With rev-vdW-DF2, we obtain for CH₃I* ⟶ CH₃* + I* at the Al-terminated (110) facet of γ-phase TiAl a TS C···I distance (bond cleavage) of 2.64 Å, a magnitude of the imaginary vibrational wavenumber at the saddle point, slab kept rigid of 365 cm-1, a Bader charge on the adsorbate in the transition state (net) of -0.46 e and a ΔE_ZPE‡ for the forward reaction of -0.06 eV. With rev-vdW-DF2, we obtain for *CH₃I → *CH₃ + *I over Cu(111) a TS C···I distance (bond cleavage) of 2.85 Å, a magnitude of the imaginary vibrational wavenumber at the saddle point, slab kept rigid of 292 cm-1, a Bader charge on the adsorbate in the transition state (net) of -0.19 e and a ΔE_ZPE‡ for the forward reaction of -0.08 eV. Calculations on cleavage of iodine from surface-bound CH₃I, with CH₃ and I both staying adsorbed, on C54-TiSi₂(111) terminated by silicon with rev-vdW-DF2 yield a TS C···I distance (bond cleavage) of 2.72 Å, a magnitude of the imaginary vibrational wavenumber at the saddle point, slab kept rigid of 298 cm-1, a Bader charge on the adsorbate in the transition state (net) of -0.33 e and a ΔE_ZPE‡ for the forward reaction of -0.06 eV. With rev-vdW-DF2, we obtain for the dissociation of adsorbed CH₃I into adsorbed CH₃ and I on the Al/Sc-terminated Al₃Sc(111) surface a TS C···I distance (bond cleavage) of 2.83 Å, a magnitude of the imaginary vibrational wavenumber at the saddle point, slab kept rigid of 298 cm-1, a Bader charge on the adsorbate in the transition state (net) of -0.57 e and a ΔE_ZPE‡ for the forward reaction of -0.08 eV.